Computed values

crystal	space group	system	method	remark	substitution energy E<sub>sub</sub> [eV]
ordered In<sub>0.8</sub>Al<sub>0.2</sub>Sb	No. 8	substitutional lead impurity at the indium site (PbIn) (site 1 of 4), 1 out of 12	DFT (LDA)	doubtful: it includes the strain energy of another functional's geometry	0.8
RbLaS2	R-3m, no. 166	yttrium atom occupying a lanthanum lattice site, 1 out of 7	DFT-r2SCAN	-	0.2
Ga3PAs2	P3m1	N substituting for P, 1 in 4	PET-OMat-S+D3(BJ) (machine-learned potential)	-	1.0
ordered CdCl<sub>1.5</sub>Br<sub>0.5</sub>	No. 156	substitutional sulfur impurity at the bromine site (SBr), 1 out of 4	r2SCAN+D3(BJ)	doubtful: it includes the strain energy of another functional's geometry	2.7
LaAlO3	Imma	Zr substituting for La, 1 in 8	PET-OMat-S+D3(BJ) (machine-learned potential)	-	2.5
VMo3Te8	Pm	P substituting for Te (site 4 of 8), 1 in 16	r2SCAN+D3(BJ)	-	0.5
MoWSeTe<sub>3</sub>	No. 156	substitutional bismuth impurity at the tellurium site (BiTe) (site 3 of 3), 1 out of 12	DFT-PBE	doubtful: it includes the strain energy of another functional's geometry	1.5
InAgTe<sub>2</sub>	No. 166	substitutional magnesium impurity at the indium site (MgIn), 1 out of 7	DFT-PBEsol	-	-0.6
ordered Ge<sub>0.25</sub>Si<sub>0.75</sub>	No. 156	substitutional magnesium impurity at the silicon site (MgSi) (site 5 of 9), 1 out of 27	DFT-PBEsol	doubtful: it includes the strain energy of another functional's geometry	2.0
HfO<sub>2</sub>	No. 164	substitutional arsenic impurity at the oxygen site (AsO), 1 out of 18	DFT (LDA)	doubtful: it includes the strain energy of another functional's geometry	7.1
GeFe<sub>2</sub>O<sub>4</sub>	No. 141	substitutional antimony impurity at the germanium site (SbGe), 1 out of 4	DFT (LDA)	-	1.9
GaAl2PAs2	Cm	Te substituting for P, 1 in 6	DFT-PBEsol	doubtful	1.3